## Zr5Sb3 (space group P63/mcm), neutral vacancy on the Zr sublattice (VZr) (5-fold site), supercell size: 32 atoms, chemical potential limit: Zr-rich
HSE results
remark: doubtful: it includes the strain energy of another functional's geometry
E_f: 1.16 eV

## WMoSi3C5 (space group R3m)
r²SCAN results
remark: doubtful: the average over energy may be far from the value at the Fermi level itself, and can even change the other way
mean density of states in a window of roughly ±0.4 eV centred on E_F: 0.348 states/eV per atom

## SrPdZnGe2(100) slab (space group I-4m2), film 4.3 angstroms in thickness
r2SCAN+SOC results
mean density of states in a window of roughly ±0.2 eV centred on E_F: 0.487 states/eV per atom

## Y3Sc7(010) slab (space group C2/m), film 7.0 angstroms in thickness
DFT-LDA results
work function Φ: 3.09 eV